## tetragonal ZnHfN2 (I-42d, #122)
AM05 results
ΔE relative to P3m1: 113.1 meV atom⁻¹

## rhombohedral ordered MgSe0.5Te0.5 (R3m, #160)
LAK results
ΔE relative to P3m1: 1.50 meV atom⁻¹

## Mg2STe (R3m)
WC results
remark: doubtful: it includes the strain energy of another functional's geometry
ΔE relative to P3m1: 7.83 meV atom⁻¹

## monoclinic PdTeSe (P21/m, #11)
hybrid DFT (HSE06) results
remark: doubtful: it includes the strain energy of another functional's geometry
ΔE relative to P3m1: 10.93 meV atom⁻¹